Computed values

When a V_Sc^× center in tetragonal Sc-Ni-Ag compound Sc2NiAg (P4/mmm, #123) (calculated in a cell of 32 atoms) is calculated with DFT (r2SCAN), the N(E) within ~0.4 eV of EF is 0.680 states/eV per atom.

We ran hybrid DFT (HSE06) on Fe substituting for B in zinc-blende BP (F-43m) (1 in 27) (remark: doubtful: it includes the strain energy of another functional's geometry) and found that its substitutional energy is 3.74 eV.